Calculated properties

Task: estimate the r²SCAN+rVV10 result for CaSn2S4 (space group Pnma).
Answer: 5s orbital population per Sn atom (occupied states) 1.5, barycentre of the filled part of the Sn 5s band referenced to the valence band edge Ev -6.46 eV, 5p orbital population per Sn atom (occupied states) 1.8, 3p orbital population per S atom (occupied states) 4.8 and barycentre of the filled part of the S 3p band referenced to the valence band edge Ev -2.75 eV

Q: What does r2SCAN give for Ba4LaRu3O12 (space group C2/m)?
A: The 4d orbital population per Ru atom (occupied states) is 5.8, the barycentre of the filled part of the Ru 4d band referenced to the valence band edge Ev is -4.29 eV, the 2p orbital population per O atom (occupied states) is 4.9 and the barycentre of the filled part of the O 2p band referenced to the valence band edge Ev is -3.63 eV.

Q: What does r2SCAN give for AcGeIrO6 (space group P-31c)?
A: The 6d orbital population per Ac atom (occupied states) is 0.9, the barycentre of the filled part of the Ac 6d band referenced to the valence band edge Ev is -4.27 eV, the 5f orbital population per Ac atom (occupied states) is 0.4, the barycentre of the filled part of the Ac 5f band referenced to the valence band edge Ev is -3.68 eV, the 4s orbital population per Ge atom (occupied states) is 0.6 and the barycentre of the filled part of the Ge 4s band referenced to the valence band edge Ev is -8.24 eV.

Q: What does r2SCAN give for Ba3Au2Ge2 (space group Immm)?
A: The 4p orbital population per Ge atom (occupied states) is 3.4 and the normalized first moment of the occupied Ge 4p projected density of states about EF is -2.10 eV.

Q: What does r2SCAN give for Ba2Pt4ZnGe3 (space group P-4m2)?
A: The 4s orbital population per Ge atom (occupied states) is 1.6, the normalized first moment of the occupied Ge 4s projected density of states about EF is -8.76 eV, the 4p orbital population per Ge atom (occupied states) is 3.1 and the normalized first moment of the occupied Ge 4p projected density of states about EF is -3.47 eV.

Q: What does r²SCAN+U give for CoSnF4 (space group P-1)?
A: The 2p orbital population per F atom (occupied states) is 5.7 and the barycentre of the filled part of the F 2p band referenced to the valence band edge Ev is -4.37 eV.

Q: What does r2SCAN give for Ho4PdGa12 (space group Im-3m)?
A: The 5d orbital population per Ho atom (occupied states) is 2.4, the normalized first moment of the occupied Ho 5d projected density of states about EF is -2.84 eV, the 4d orbital population per Pd atom (occupied states) is 9.2, the normalized first moment of the occupied Pd 4d projected density of states about EF is -4.01 eV, the 4s orbital population per Ga atom (occupied states) is 1.0 and the normalized first moment of the occupied Ga 4s projected density of states about EF is -6.49 eV.

Task: estimate the r2SCAN result for TlCuMnTeSe2 (space group P2_1/m).
Answer: 6s orbital population per Tl atom (occupied states) 1.9, normalized first moment of the occupied Tl 6s projected density of states about EF -5.11 eV, 6p orbital population per Tl atom (occupied states) 1.0, 3d orbital population per Cu atom (occupied states) 9.7, normalized first moment of the occupied Cu 3d projected density of states about EF -2.50 eV and 3d orbital population per Mn atom (occupied states) 5.4

Task: estimate the r2SCAN result for MnInAlS4 (space group I-4).
Answer: 3d orbital population per Mn atom (occupied states) 5.3, barycentre of the filled part of the Mn 3d band referenced to the valence band edge Ev -2.31 eV, 5s orbital population per In atom (occupied states) 0.9, barycentre of the filled part of the In 5s band referenced to the valence band edge Ev -6.40 eV, 5p orbital population per In atom (occupied states) 1.5 and 3p orbital population per Al atom (occupied states) 1.6

Q: What does r2SCAN give for Hf3Cu2Zn4 (space group C2/m)?
A: The 5d orbital population per Hf atom (occupied states) is 3.5, the normalized first moment of the occupied Hf 5d projected density of states about EF is -2.18 eV, the 3d orbital population per Cu atom (occupied states) is 9.7, the normalized first moment of the occupied Cu 3d projected density of states about EF is -3.38 eV, the 3d orbital population per Zn atom (occupied states) is 9.9 and the normalized first moment of the occupied Zn 3d projected density of states about EF is -7.39 eV.

Q: What does r2SCAN give for Bi2Si3O9 (space group P6_3/m)?
A: The 2p orbital population per O atom (occupied states) is 5.1 and the barycentre of the filled part of the O 2p band referenced to the valence band edge Ev is -2.98 eV.

Task: estimate the r²SCAN+rVV10 result for BaSrOTe (space group Cmcm).
Answer: 5p orbital population per Ba atom (occupied states) 5.9, barycentre of the filled part of the Ba 5p band referenced to the valence band edge Ev -12.00 eV, 2p orbital population per O atom (occupied states) 5.4, barycentre of the filled part of the O 2p band referenced to the valence band edge Ev -1.40 eV, 5s orbital population per Te atom (occupied states) 1.8 and barycentre of the filled part of the Te 5s band referenced to the valence band edge Ev -9.66 eV